Q: What does DFT-r2SCAN give for V2PrK2RbO8 (C2/m, monoclinic)?
A: The heat of formation is -2.76 eV per atom.

Q: What does r2SCAN+U give for CrGaO3 (C2/c, monoclinic)?
A: The heat of formation is -2.27 eV per atom.